First-principles data

Au5Ga2Sb2 (space group P-1) was studied in r²SCAN, where its DOS at the Fermi level (SOC included) equals 0.35 per eV per atom.
Within r²SCAN, ScMgIrPt (space group F-43m) is found to have a DOS at the Fermi level (SOC included) of 0.19 per eV per atom and a cohesive energy including spin-orbit coupling of 5.25 eV per atom.
V2Rh5Ir (space group Amm2) was studied in r²SCAN, where its DOS at the Fermi level (SOC included) equals 0.54 per eV per atom and its cohesive energy including spin-orbit coupling equals 5.69 eV per atom.
Within r²SCAN, Ta3SnC2 (space group P6_3/mmc) is found to have a DOS at the Fermi level (SOC included) of 0.39 per eV per atom.
NiSn2 (space group Cmce) was studied in r²SCAN, where its DOS at the Fermi level (SOC included) equals 0.39 per eV per atom.
Within r²SCAN, Sc4RuTe (space group P2_1/m) is found to have a DOS at the Fermi level (SOC included) of 0.74 per eV per atom.
Nb2AuAl3 (space group P6_3/mmc) was studied in r²SCAN, where its DOS at the Fermi level (SOC included) equals 0.29 per eV per atom.
Within r²SCAN, La2AuGe3 (space group C2/m) is found to have a DOS at the Fermi level (SOC included) of 0.48 per eV per atom.
Within r2SCAN+rVV10, CsTlTe2Se4 (space group I-42m) is found to have a DOS at the Fermi level (SOC included) of 0.22 per eV per atom.
Tl2Se (space group P-3m1) was studied in r2SCAN+rVV10, where its DOS at the Fermi level (SOC included) equals 0.04 per eV per atom.
Within r2SCAN+rVV10, Th4GeAsTe2 (space group P2/m) is found to have a DOS at the Fermi level (SOC included) of 0.68 per eV per atom.
Within r²SCAN, Mg4CuAu3 (space group R-3m) is found to have a DOS at the Fermi level (SOC included) of 0.28 per eV per atom.
Y4SbPSe2 (space group P2/m) was studied in r2SCAN+rVV10, where its DOS at the Fermi level (SOC included) equals 0.37 per eV per atom.
WCo6Al5 (space group Cmmm) was studied in r²SCAN, where its DOS at the Fermi level (SOC included) equals 0.34 per eV per atom and its cohesive energy including spin-orbit coupling equals 4.87 eV per atom.
YbTl3 (space group Pm-3m) was studied in r²SCAN, where its DOS at the Fermi level (SOC included) equals 0.79 per eV per atom.
Within r²SCAN, La3Pt2Al4 (space group C2/m) is found to have a DOS at the Fermi level (SOC included) of 0.76 per eV per atom and a cohesive energy including spin-orbit coupling of 4.89 eV per atom.
BaSr5Au3 (space group P2/m) was studied in r²SCAN, where its DOS at the Fermi level (SOC included) equals 0.59 per eV per atom.
Within r²SCAN, Ti2TaSb (space group Ama2) is found to have a DOS at the Fermi level (SOC included) of 0.85 per eV per atom.
Within r2SCAN+U+rVV10, VSbF2 (space group C2/m) is found to have a DOS at the Fermi level (SOC included) of 0.23 per eV per atom.
ScHfB4 (space group Immm) was studied in r²SCAN, where its DOS at the Fermi level (SOC included) equals 0.18 per eV per atom and its cohesive energy including spin-orbit coupling equals 6.80 eV per atom.
La2Ir4PdGe3 (space group P-4m2) was studied in r²SCAN, where its DOS at the Fermi level (SOC included) equals 0.48 per eV per atom.
Y4AuO7 (space group C2/m) was studied in r²SCAN, where its DOS at the Fermi level (SOC included) equals 0.04 per eV per atom.
Pt3Bi2Se2 (space group I2_13) was studied in r²SCAN, where its DOS at the Fermi level (SOC included) equals 0.24 per eV per atom.
Within r²SCAN, CaNiSb (space group Pnma) is found to have a DOS at the Fermi level (SOC included) of 0.55 per eV per atom.
Ba5Au4 (space group P21/c) was studied in r²SCAN, where its DOS at the Fermi level (SOC included) equals 0.68 per eV per atom.
Within r²SCAN, Rh5Sn3 (space group Pbam) is found to have a DOS at the Fermi level (SOC included) of 0.69 per eV per atom.
Within r²SCAN, Sc6MnBi2 (space group P-62m) is found to have a DOS at the Fermi level (SOC included) of 0.42 per eV per atom.
TaNiRhPt (space group I-4m2) was studied in r²SCAN, where its DOS at the Fermi level (SOC included) equals 0.71 per eV per atom and its cohesive energy including spin-orbit coupling equals 6.22 eV per atom.
Ag2Au5Zn5 (space group C2/m) was studied in r²SCAN, where its DOS at the Fermi level (SOC included) equals 0.27 per eV per atom.
Within r²SCAN, CaMgSn (space group P-62m) is found to have a DOS at the Fermi level (SOC included) of 0.007 per eV per atom.
Within r²SCAN, Mg3Ag2Au2 (space group C2/m) is found to have a DOS at the Fermi level (SOC included) of 0.28 per eV per atom.
HfTi2Ni2Pd2As4 (space group Pm) was studied in r²SCAN, where its DOS at the Fermi level (SOC included) equals 0.14 per eV per atom.